Calculated properties

## amorphous WO3, reaction W-O + H2S → W-SH + H-O of one molecule with one W-O bond, at one 1.7 Å bond picked for a low product, with the attacked W bonded to 4 O, and the leaving O to 1 W
r2SCAN+rVV10 results
remark: not checked against measurements; a learned potential made the glass; other bonds change too; its cells are open ones, with large voids; the search is unsure in glasses with a metal
energy of the molecule beside the bond before it reacts (relative to the free gas and the empty glass): -0.29 eV

## amorphous GeS2, reaction S-S + HBr → S-Br + H-S of one molecule with one S-S bond, at one 2.06 Å bond picked for a low product, with the attacked S bonded to 1 S and 1 Ge, and the leaving S to 1 S and 1 Ge at an angle of 114° to the bond
r2SCAN+rVV10 results
remark: not checked against measurements; a learned potential made the glass
energy of the molecule beside the bond before it reacts (relative to the free gas and the empty glass): -0.50 eV

## phosphosilicate glass with one P to eight Si (modelled as Si32P4O74), reaction P=O + H2 → P(H)-OH of one molecule with one P=O bond, at one 1.45 Å bond picked for a low transition state, with the attacked P bonded to 4 O, and the double bond's O to 1 P
r2SCAN on r2SCAN+rVV10 geometries results
remark: not checked against measurements; the glass is a bond-switching model
energy of the molecule beside the bond before it reacts (relative to the free gas and the empty glass): 0.25 eV

## amorphous silicon nitride with excess silicon and 13 at.% incorporated H (SiN:H, simulated as Si<sub>52</sub>N<sub>56</sub>H<sub>16</sub>), reaction Si-N + HBr → Si-Br + H-N of one molecule with one Si-N bond, at one 1.75 Å bond picked as typical, with the attacked Si bonded to 1 H and 3 N, and the leaving N to 3 Si at angles of 108° and 133° to the bond
r2SCAN on r2SCAN+rVV10 geometries results
remark: not checked against measurements; the glass is a bond-switching model
energy of the molecule beside the bond before it reacts (relative to the free gas and the empty glass): 2.18 eV

## Si<sub>28</sub>B<sub>24</sub>N<sub>54</sub>C<sub>8</sub>H<sub>10</sub> model of amorphous SiBCN with 8 at.% hydrogen, reaction B-C + CH3OH → B-OCH3 + H-C of one molecule with one B-C bond, at one 1.6 Å bond picked as typical, with the attacked B bonded to 2 N and 1 C, and the leaving C to 2 B and 2 Si at angles of 92°, 118° and 121° to the bond
PBE0-D3(BJ) on r2SCAN+rVV10 geometries results
remark: not checked against measurements; the glass is a bond-switching model; other bonds change too; this glass's gap and easiest reactions may be those of defects
energy of the molecule beside the bond before it reacts (relative to the free gas and the empty glass): -1.00 eV

## amorphous SiOₓ with x = 1.5 (modelled as Si44O66), reaction Si-Si + H2 → Si-H + H-Si of one molecule with one Si-Si bond, at one 2.34 Å bond picked as typical, with the attacked Si bonded to 2 O and 2 Si, and the leaving Si to 4 Si at angles of 96°, 97° and 104° to the bond
r2SCAN on r2SCAN+rVV10 geometries results
remark: not checked against measurements; the glass is a bond-switching model
energy of the molecule beside the bond before it reacts (relative to the free gas and the empty glass): 0.44 eV

## carbon-bridged OSG (SiCOH) with bridging CH<sub>2</sub>:O = 1:3 (model Si<sub>32</sub>C<sub>16</sub>O<sub>48</sub>H<sub>32</sub>), reaction Si-O + H2S → Si-SH + H-O of one molecule with one Si-O bond, at one 1.63 Å bond picked for a low transition state, with the attacked Si bonded to 3 O and 1 C, and the leaving O to 2 Si at an angle of 138° to the bond
r2SCAN on r2SCAN+rVV10 geometries results
remark: not checked against measurements; the glass is a bond-switching model
energy of the molecule beside the bond before it reacts (relative to the free gas and the empty glass): -0.17 eV

## a-Ta<sub>3</sub>N<sub>5</sub>, reaction Ta-N + NH3 → Ta-NH2 + H-N of one molecule with one Ta-N bond, at one 2.04 Å bond picked as typical, with the attacked Ta bonded to 6 N, and the leaving N to 4 Ta at angles of 99°, 112° and 127° to the bond
rev-vdW-DF2 on r2SCAN+rVV10 geometries results
remark: not checked against measurements; a learned potential made the glass; other bonds change too; the search is unsure in glasses with a metal
energy of the molecule beside the bond before it reacts (relative to the free gas and the empty glass): -0.66 eV

## densified amorphous SiO2, reaction Si-O + H2 → Si-H + H-O of one molecule with one Si-O bond, at one 1.61 Å bond picked as typical, with the attacked Si bonded to 4 O, and the leaving O to 2 Si at an angle of 142° to the bond
r2SCAN on r2SCAN+rVV10 geometries results
remark: not checked against measurements; the glass is a bond-switching model
energy of the molecule beside the bond before it reacts (relative to the free gas and the empty glass): 0.15 eV

## a-HfAl<sub>2</sub>O<sub>5</sub>, reaction Hf-O + NH3 → Hf-NH2 + H-O of one molecule with one Hf-O bond, at one 1.95 Å bond picked for a low transition state, with the attacked Hf bonded to 6 O, and the leaving O to 1 Al and 1 Hf at an angle of 161° to the bond
rev-vdW-DF2 on r2SCAN+rVV10 geometries results
remark: not checked against measurements; a learned potential made the glass; other bonds change too; the search is unsure in glasses with a metal; includes a lasting rearrangement of the glass
energy of the molecule beside the bond before it reacts (relative to the free gas and the empty glass): 0.93 eV

## fluorine-doped silicate glass (SiOF) with 7 at% F (Si<sub>36</sub>F<sub>8</sub>O<sub>68</sub> supercell), reaction Si-F + H2S → Si-SH + HF of one molecule with one Si-F bond, at one 1.58 Å bond picked as typical, with the attacked Si bonded to F at 1.58, O at 1.60, O at 1.62 and O at 1.62 Å, and the leaving F to 1 Si
r2SCAN+rVV10 results
remark: not checked against measurements; the glass is a bond-switching model
energy of the molecule beside the bond before it reacts (relative to the free gas and the empty glass): -0.45 eV

## borosilicate glass (Si<sub>30</sub>B<sub>8</sub>O<sub>72</sub> model, Si:B = 15:4), reaction Si-O + H2 → Si-H + H-O of one molecule with one Si-O bond, at one 1.63 Å bond picked for a low transition state and for a low product, with the attacked Si bonded to 4 O, and the leaving O to 1 B and 1 Si at an angle of 137° to the bond
PBE0-D3(BJ) on r2SCAN+rVV10 geometries results
remark: not checked against measurements; the glass is a bond-switching model
energy of the molecule beside the bond before it reacts (relative to the free gas and the empty glass): 0.06 eV

## carbon-doped oxide (SiCOH) with one CH3 for every three Si (amorphous Si<sub>30</sub>C<sub>10</sub>O<sub>55</sub>H<sub>30</sub> model), reaction Si-CH3 + HBr → Si-Br + CH4 of one molecule with one Si-CH3 bond, at one 1.83 Å bond picked as typical, with the attacked Si bonded to 3 O and 1 C, and the leaving C to 3 H and 1 Si at angles of 109°, 111° and 112° to the bond
r2SCAN on r2SCAN+rVV10 geometries results
remark: not checked against measurements; the glass is a bond-switching model
energy of the molecule beside the bond before it reacts (relative to the free gas and the empty glass): 0.03 eV

## a-GeSe<sub>2</sub>, reaction Se-Se + H2 → Se-H + H-Se of one molecule with one Se-Se bond, at one 2.41 Å bond picked for a low transition state, with the attacked Se bonded to 1 Ge and 1 Se, and the leaving Se to 1 Se and 1 Ge at an angle of 96° to the bond
r2SCAN+rVV10 results
remark: not checked against measurements; a learned potential made the glass
energy of the molecule beside the bond before it reacts (relative to the free gas and the empty glass): 0.14 eV

## amorphous SiOCN with 11% H (modelled as Si40O40N18C10H14), reaction Si-C + H2S → Si-SH + H-C of one molecule with one Si-C bond, at one 1.88 Å bond picked as typical, with the attacked Si bonded to 2 O, 1 N and 1 C, and the leaving C to 4 Si at angles of 105°, 111° and 122° to the bond
r2SCAN+rVV10 results
remark: not checked against measurements; the glass is a bond-switching model
energy of the molecule beside the bond before it reacts (relative to the free gas and the empty glass): -0.43 eV

## a-HfSiO<sub>4</sub>, reaction Hf-O + H2S → Hf-SH + H-O of one molecule with one Hf-O bond, at one 2.09 Å bond picked for a low transition state, with the attacked Hf bonded to 6 O, and the leaving O to 3 Hf at angles of 97° and 151° to the bond
PBE0-D3(BJ) on r2SCAN+rVV10 geometries results
remark: not checked against measurements; a learned potential made the glass; the search is unsure in glasses with a metal
energy of the molecule beside the bond before it reacts (relative to the free gas and the empty glass): -1.10 eV

## amorphous SiOₓ with x = 1.75 (modelled as Si40O70), reaction Si-Si + NH3 → Si-NH2 + H-Si of one molecule with one Si-Si bond, at one 2.37 Å bond picked for a low transition state, with the attacked Si bonded to 3 O and 1 Si, and the leaving Si to 3 O and 1 Si at angles of 107°, 110° and 112° to the bond
rev-vdW-DF2 on r2SCAN+rVV10 geometries results
remark: not checked against measurements; the glass is a bond-switching model
energy of the molecule beside the bond before it reacts (relative to the free gas and the empty glass): -0.61 eV